Simulation summary

GGA-PBEsol predicts that tetragonal K2MgH4 (space group No. 139) has a static k value of 8.
r2SCAN meta-GGA predicts that tetragonal FeRh2In (space group No. 123) (-3% [100] uniaxial strain) has a lowest zone-center optical phonon frequency (negative if imaginary) of 133.1 1/cm.
MACE-MPA-0 (machine-learned potential) predicts that tetragonal LaAuAgGe2 (space group No. 119) has an enthalpy of formation of -0.6 eV atom⁻¹.
r2SCAN meta-GGA predicts that rhombohedral Mg3CdTeS3 (space group No. 160) (-1% [11-20] uniaxial strain) has a lowest zone-center optical phonon frequency (negative if imaginary) of 64.21 1/cm, a mean clamped-ion dielectric constant of 4.549 and a direction-averaged n(0) of 2.133.
QSGW gives rhombohedral magnesium metastannate (space group No. 167) a theoretical electronic band gap of 5.3 eV. Measurements on MgSnO3 (phase not stated) find an optical gap of 3.38 eV (film, direct allowed, spray-deposited from 1:1 Mg:Sn solution, annealed at 500 C, Tauc plot).
PET-MAD-S 1.6 (machine-learned potential) gives defect chalcopyrite zinc gallium sulfide (space group No. 82) a volume of 21 Å3/atom.
TPSS predicts that cubic BaMoO3 (ε_biax = +2.4% in the (001) plane) has a DOS within ~0.2 eV of EF of 0.414 states/eV per atom and a mean in-plane stress (negative in compression) of 7.652 GPa.
GGA-PBEsol predicts that tetragonal Ba3CaSe4 (space group No. 123) has a θD from the mean sound velocity of 230.1 K.
DFT-LDA predicts that orthorhombic Ca6SiGeO2 (space group No. 44) has an energy of mixing ΔE_mix (reference states: Ca3SiO and Ca3GeO, both in space group Imma) of 0.013 meV atom⁻¹.
revTPSS gives BaPt2As2 (space group I4/mmm) a DOS within ~0.2 eV of EF of 0.453 states/eV per atom.
GGA-PBEsol gives monoclinic Rb2TeS2F4 (space group No. 12) a VRH shear modulus G of 4.25 GPa, a Young's modulus (Voigt–Reuss–Hill average) of 11.15 GPa, a highest Gamma-point phonon wavenumber of the calculated cell of 461.6 1/cm, a Poisson's ratio (Voigt–Reuss–Hill average) of 0.311, a polycrystalline longitudinal elastic wave velocity vl of 2.092 km/s and a transverse sound velocity vt of the polycrystalline aggregate of 1.095 km/s.
r2SCAN meta-GGA predicts that orthorhombic Ca2ZnSi (space group No. 38) has a volume of 25 Å3/atom.
r2SCAN meta-GGA predicts that trigonal InAlP2 (space group No. 156) (ε_biax = +3% in the (0001) plane) has a lowest zone-center optical phonon frequency (negative if imaginary) of 83.70 1/cm, a lattice thermal conductivity at 300 K, averaged over x, y and z of 34.60 W/mK, an in-plane (⊥ c) lattice thermal conductivity at 300 K of 38.84 W/mK, a κph ∥ c at 300 K of 26.11 W/mK and an isotopically pure lattice thermal conductivity κ_pure at 300 K, averaged over x, y and z of 34.71 W/mK.
GGA-PBEsol gives tetragonal Ba2Eu2InGa3Al4 (space group No. 107) a bulk modulus B of 35 GPa.
GGA-PBEsol predicts that monoclinic GaAl3N3P (space group No. 8) (+3% (010) biaxial strain, out-of-plane dimension fixed) has a DOS within ~0.2 eV of EF of 0.075 states/eV per atom, a strain energy of 21.95 meV atom⁻¹ and a mean in-plane stress (negative in compression) of 8.441 GPa.
GGA-PBEsol predicts that tetragonal AgHf2Ti (space group No. 123) (remark: without LO-TO splitting) has a top zone-centre optical mode of 239 1/cm.